First-principles data

compound & space group & case & method & remark & result \\
\hline
Cr$_2$SOBr$_2$ & - & 2D sheet & PBEsol & - & highest spin moment of any atom 2.803 μ_B; E$_{mix}$ (reference: CrSBr and CrOBr sheets of the same type) 180.8 meV/atom \\
(1 1 0) B2 AlRu surface & - & t$_{film}$ = 6.4 Å & MACE-MPA-0 (machine-learned potential) & - & surface energy γ 2.27 J/m^2 \\
4H-germanium & P6$_3$/mmc & neutral single vacancy (site 1 of 2), supercell size: 72 atoms & r2SCAN+rVV10 & - & calculated energy gap between occupied and unoccupied states 0.000 eV \\
Ga$_3$AlN$_4$ & Pm & - & PBE & - & ε$_s$ 10.3 \\
SnSiO4 & Cmmm & neutral Sn vacancy, 24-atom cell & r2SCAN+D3(BJ) & doubtful: the moment doesn't fit the electron count, so bands are partly filled on this k-mesh & total spin moment m$_s$ of the cell 1.839 μ_B; highest spin moment of any atom 0.230 μ_B \\
Si$_7$Ge & P-43m & neutral Si-site vacancy (next to 4 Si), 32-atom host supercell, Ge-rich regime & PET-OMat-S (machine-learned potential) & - & energy of formation 3.50 eV \\
(0 0 1) GeSiO$_4$ surface & P2$_1$ & t$_{film}$ = 14.1 Å & PBEsol & - & E$_{vac}$ − E$_{CBM}$ 5.21 eV \\
Li4I3Cl & Pm-3m & - & PBEsol & - & volume 23.8 Å^3/atom \\
Ti2PbC & P63/mmc & Hf substituting for Ti, 1 in 16 & PBEsol & - & energy of substitution 0.02 eV \\
alpha-calcium pentafluoroaluminate & - & Ge-for-Al substitution, 1 out of 4 & PBE & - & energy of substitution 6.31 eV \\
Si3AsP2 & - & sheet & PBE+D3(BJ) & doubtful: it includes the strain energy of another functional's geometry & formation enthalpy -0.04 eV per atom \\
CoNi$_3$Ge$_2$Si$_2$ & Pm & - & SevenNet-0 (machine-learned potential) & - & compression modulus 147 GPa \\